Computed values

| crystal | symmetry | case | theory | remark | result |
|---|---|---|---|---|---|
| amorphous Ga-Zn-O with Ga:Zn = 5:1 | - | O atom (neighbours Ga at 1.82 Å (which has 4 O), Ga at 1.85 Å (4 O), Ga at 1.95 Å (5 O)), quenched structure 1, no defects, broadening of 1 eV, energy axis shifted so the ZnO peak matches experiment | r2SCAN with half a core hole | such values missed their lab check; a learned potential made the glass | O K-edge onset energy (σ = 0.25 Mb) 533.40 eV; intensity-weighted mean energy of the O K-edge absorption (528–548 eV) 539.60 eV; photon energy of the 1st of 3 absorption maxima at the oxygen K edge 535.5 eV; energy of the 2nd of 3 peaks in the O K-edge XANES 538.6 eV; O K-edge absorption peak energy (3rd of 3 peaks) 541.1 eV |
| alpha-calcium fluoride | - | F self-interstitial adjacent to Na replacing Ca (F_i–Na_Ca), most favourable atomic arrangement for each defect charge | HSE06 | not checked against measurements | defect relaxation volume for q = 0 13.4 Å^3; lower bound over defect orientations of the formation energy change per unit tensile biaxial strain in the (001) plane, defect charge 0 -108 meV/%; biaxial strain coefficient of the defect formation energy ((001) plane, tensile positive), highest value over all orientations, charge state 0 -93 meV/%; strain derivative of the defect formation energy for uniaxial stress along [110] (tensile strain positive), charge state 0, minimum over defect orientations -33 meV/%; rate of change of the formation energy with uniaxial-stress tensile strain along [110], q = 0, highest value over orientations -20 meV/% |
| hydrogen-passivated Ge(100)-2×1 surface with one hydrogen atom on each dimer atom | - | etch step (*Ge)2(*GeH)Ge• + HCl(g) → (*Ge)2(*GeH)GeCl + H(g) (the dangling bond taking Cl from HCl), 1.28 nm² slab model | HSE06-D3(BJ)//r2SCAN+rVV10 with a ωB97M-V cluster correction | not checked against measurements | reactant adsorption energy (negative if bound) -0.21 eV; ΔE_rxn with reactants and products at infinite separation 0.79 eV; adsorbed product complex energy with respect to the isolated reactants 0.87 eV; desorption energy of the gas-phase product -0.08 eV |
| heavily silicon-doped BAs (F-43m, 1.1×10²¹ dopant atoms/cm³ on 3.12% of the boron sites) | - | periodically repeated neutral impurity with -43m point symmetry, at the pure host's r2SCAN lattice constants | r2SCAN | not checked against measurements | ⟨d_NN⟩ around Si 2.273 Å; shift of Si away from its nominal lattice site 0.00 Å; mean nearest-neighbour distance at the substitution site in the pristine host 2.072 Å |
| INT2 for In–N cleavage by H3PO4 in the InN cluster model In(OH)2(H2O)-NH2 in aqueous solution | - | 3 further explicit waters, etchant at 1 mol/L, a path on which the metal first binds the new group; at this point: with the bond whole and a new group other than water on the metal | B3LYP-D4/C-PCM | - | r(In–N_leaving) 2.239 Å |
| α-cristobalite SiO2(101) with 4.9 single silanols per nm² | - | band of the bend of OH bonded to Si (the lower in wavenumber of 2 such; one mode per cell) at the reacting site after the step O-HfCl3* + iPrOH → O-HfCl2(OiPr)* + HCl (earlier: HfCl4 binds at O-H and loses Cl as HCl), 1.6 nm² cell | rev-vdW-DF2 | such values missed their lab check in r2SCAN+rVV10; the product may have lower forms | vibrational frequency in the harmonic approximation 861 cm-1 |
| CH3N(CH2)CH2CH2N(CH3)CH3* on Al/Co-terminated CoAl(110) precovered with 2.2 I*/nm² | - | lateral cell area: 0.91 nm² | rev-vdW-DF2 | - | shortest adsorbate-to-substrate C–Co bond distance 2.09 Å; shortest adsorbate-to-substrate C–Al bond distance 2.41 Å; shortest adsorbate-to-substrate H–Co bond distance 1.70 Å; shortest adsorbate-to-substrate N–Al bond distance 2.12 Å; longest intra-adsorbate C-H bond length 1.18 Å; longest intra-adsorbate C-N bond length 1.52 Å |
| amorphous In-Ga-Zn oxide (In:Ga:Zn = 3:2:1) | - | O atom (bonded to 1 In, 1 Ga and 1 Zn; to 2 Ga and 1 Zn without the defect; 2.89 Å from the defect) at an O vacancy with one H 2.3 Å away (charge -1; as H on metal; the missing O was bonded to 2 In and 2 Ga; the metals nearest to the vacant site are In at 1.8 Å, Ga at 2.2 Å, In at 2.4 Å, Ga at 2.4 Å and In at 2.8 Å) | HSE06 on r2SCAN geometries | such values missed their lab check; a learned potential made the glass; metals trap two of the electrons, and in HSE06 such forms are almost never as stable as charge +1 | ¹⁷O quadrupole coupling constant (C_Q) 4.54 MHz |
| amorphous Ga-Zn oxide (Ga:Zn = 1:2) | - | Ga atom (bonded to 4 O at 1.82 to 1.86 Å) (the higher in coupling of 2 such), defect-free, quenched sample 3 | LAK on r2SCAN geometries | such values missed their lab check; a learned potential made the glass | gallium-71 quadrupolar coupling C_Q 10.9 MHz |
| HfSiO4 | I41/amd | Si on Hf's site next to Y on Hf's site, charge 0, spin 1/2, about Cs symmetry, nucleus: Y with 8 O at 2.20 to 2.50 Å, part of the defect, 2.5 Å from the atom with the most spin | DD-PBE0 on HSE06 geometries | a lower, rearranged state exists; the isotropic part lacks core polarization | isotropic HFCC of ⁸⁹Y 2.84 MHz; anisotropic ⁸⁹Y hyperfine parameter b (A∥ = a + 2b) -0.07 MHz |
| surface-hydroxylated (0001) α-Al2O3 (areal density of bridging OH = 15.3 nm⁻²) | - | O atom (in CH3AlClO3; bonded to H and O; accepting an H bond from O, donating an H bond to Cl) of the adsorbed product of the step O-AlMeCl* + O3 → O-AlCl(CH2-OOOH)* (earlier: AlMe2Cl monomer binds at O-H and loses Me as CH4), θ = 0.73 nm⁻² | r2SCAN ΔSCF on r2SCAN+rVV10 geometries | its lab check passed, but had no case like this; the product may have lower forms; less sure, as electrons probably drifted into a level that the hole pulls down | O 1s core ionization energy (relative to the vacuum level of the surface with no adsorbate, calibrated using one experimental peak) 537.18 eV; E_B(O 1s) − E_B(substrate O 1s) 2.94 eV; ΔBE_final(O 1s) vs. substrate peak 0.14 eV |
| the reaction Rh(CH2CHCH2)3* → Rh(CH2CHCH2)2* + CH2CHCH2* on Rh(111) precovered with 3.8 NH per nm² | - | 1.57 nm² cell | harmonic transition-state theory on rev-vdW-DF2 | this method missed its lab check on clean surfaces' barriers; only an estimate, as no saddle converged; may be too fast, as any rise to the separated fragments isn't counted | lg(k_fwd/s⁻¹) at 200 °C 6.8; lg(k_fwd/s⁻¹) at 300 °C 7.9; lg(k_fwd/s⁻¹) at 400 °C 8.7 |
| dimolybdenum carbide | Pbcn, #60 | interstitial B diffusion, at the highest-energy saddle point for 3D diffusion, B coordinated by 1 C and 2 Mo | r2SCAN | rough, from a coarse k-mesh | trace of the relaxation volume tensor 9.0 Å^3 |
| anatase TiO2 | I41/amd | Ge on Ti's site, net spin 1 μB at charge +1 and 0 μB at charge 0 | HISS | the host also self-traps holes; from an extrapolated curve; such barriers missed their lab check, and real ones can be far lower | hole capture barrier E_b (classical, CCD, initial charge state q = 0) 0.02 eV; Marcus barrier for valence-band hole capture by the 0 charge state 0.03 eV |
| diamond cubic silicon | Fd-3m, #227 | Pt on a lattice site adjacent to C on a lattice site (Pt_Si–C_Si), most favourable atomic arrangement for each defect charge | HSE06 | - | lowest of the three principal elastic dipole components, charge -1, Fermi level pinned to the VBM (positive = lattice dilation) -25.6 eV; intermediate principal value of the elastic dipole tensor (positive = expansive) for charge state -1, Fermi level at the VBM -18.4 eV; elastic dipole tensor, max. principal value (q = -1, E_F at VBM, > 0 for expansion) -7.4 eV |
| bare amorphous InGaZnO4 | - | band of the symmetric C-H stretch of CH3 bonded to Al (the higher in wavenumber of 2 such; one mode per cell) at the reacting site before the step AlMe2* → AlMe* + Me* (earlier: AlMe3 monomer dissociates at its bond to Me), A_cell = 1.2 nm² | PBEsol | such values missed their lab check in r2SCAN+rVV10; one small patch, and a learned potential made the glass | vibrational frequency in the harmonic approximation 2934 cm-1 |
| amorphous HfO2 with 6.7 OH per nm² | - | N atom (in a molecule with no bond to the surface; bonded to H and 2 C) of intact adsorbed pyrrole, coverage 0.84 per nm² | r2SCAN on r2SCAN+rVV10 geometries | one small patch, and a learned potential made the glass | ground-state Bader charge of N -1.34 e; net Bader charge of the core-ionized nitrogen atom, core-hole charge included -1.25 e; extra electrons in the adsorbate's Bader volumes with the core hole relative to the ground state (overestimate of charge transfer) 0.11 |
| a-GeS2 | - | reaction Ge-S + H2S → Ge-SH + H-S of one molecule with one Ge-S bond, representative scissile bond of 2.22 Å, attacked Ge center 4-fold coordinated by S, departing S 2-fold by Ge with a bond angle of 106° | transition-state theory on r2SCAN+rVV10 | not checked against measurements; a learned potential made the glass; may be several orders of magnitude too high; no tunnelling or back reaction | decadic logarithm of the rate coefficient in s⁻¹ for a molecule in the site neighbouring the bond at 25 °C -10.1; log10 of the rate in s⁻¹, normalized per bond, at the equilibrium gas loading for 1 bar and 25 °C -11.6 |
| ordered Hf0.5Zr0.5O2 | Pc, #7 | Cr replacing Hf (Cr_Hf), polar orthorhombic phase, Hf and Zr in alternate (001) planes, charge -1, spin 3/2, about C1 symmetry, nucleus: Cr with 6 O at 1.94 to 2.21 Å, part of the defect and with the most spin | r2SCAN on HSE06 geometries | transition-metal guests' couplings missed their lab check; the orbital term is left out, and may be large; in a test radical the isotropic part was over 25% off the all-electron value | ⁵³Cr isotropic hyperfine parameter a 28.6 MHz; anisotropic hyperfine constant b of ⁵³Cr (A∥ = a + 2b) 1.34 MHz |
| SiH3Cl adsorbed on the ScSi (010) face terminated by scandium and silicon (c axis shortest, b axis longest) | - | - | optB88-vdW//rev-vdW-DF2 | the same calculation in rev-vdW-DF2 missed its lab check; some starts fell apart, so it may be short-lived | surface binding energy of the adsorbate, E_b (negative if bound) -1.20 eV; ΔE_f (vs. SiH4(g), HCl(g), H2(g)) -1.99 eV |
| baddeleyite (zirconium dioxide) | - | Hf replacing Zr adjacent to Al replacing Zr (Hf_Zr–Al_Zr), charge 0, spin 1/2, about C1 symmetry, nucleus: Hf with 7 O at 2.04 to 2.27 Å, part of the defect, 5.68 Å from the atom with the most spin | PBEsol on HSE06 geometries | a lower, rearranged state exists; the isotropic part lacks core polarization | isotropic hyperfine coupling constant of ¹⁷⁷Hf -0.48 MHz; ¹⁷⁷Hf anisotropic hyperfine parameter b (A∥ = a + 2b) 0.00 MHz |
| iridium oxide | P4_2/mnm, #136 | interstitial Ta diffusion | r2SCAN | a structure wasn't relaxed in its final electronic state | QTAIM charge of Ta in the ground-state configuration 2.50 e; local magnetic moment on Ta in the most stable configuration 0 μ_B; ground-state relaxation volume 14.7 Å^3; closest Ta-O contact in the lowest-energy structure 2.04 Å; closest Ta-Ir contact in the lowest-energy structure 2.50 Å |
| amorphous HfO2 between TaN(001) electrodes with 4.8 more O per nm² | - | Ta atom (bonded to 1 H at 1.75 Å and 5 N at 2.13 to 2.34 Å; bonded to the added H; 4.5 Å into the electrode from the electrode's other outer plane) at interstitial H (3.2 Å into the electrode from the electrode's outer plane) in a stack | LAK ΔSCF on r2SCAN geometries | atoms' shifts narrowly missed their lab check; one small model of the interface; the stack has a lower, rebuilt form | ΔE_B(Ta 4f) relative to TaF5 vapor (solid referred to the Fermi level, vapor to the vacuum level) -11.88 eV; Ta 4f XPS peak shift on the binding-energy scale, measured from the mean position inside the defect-free electrode -0.10 eV |
| otherwise bare GaP(110) surface | - | reaction Al(CH3)2* → AlCH3* + CH3* (decomposition of an adsorbed fragment; the group's CH3 moves to a surface Ga atom that is bonded to its site, and its Al atom bonds to a surface P atom that is two bonds from its site) at two bonded surface atoms (Ga-CH3 and P-Al(CH3)2), lateral cell size 1.25 nm² | r2SCAN+rVV10 | its k-points omit Γ, so the gap may be too wide; the initial surface has a lower form; the surface rearranged as it relaxed | ε_HOMO of the starting slab relative to the vacuum level -5.31 eV; energy of the slab's lowest unoccupied state relative to the vacuum level before reaction -3.39 eV |